Mo(PF3)3 adsorbed on Mo(110)
functional: rev-vdW-DF2
remark: this method missed its lab check
E_f (vs. Mo(s), HF(g), PH3(g), H2(g)): -7.40 eV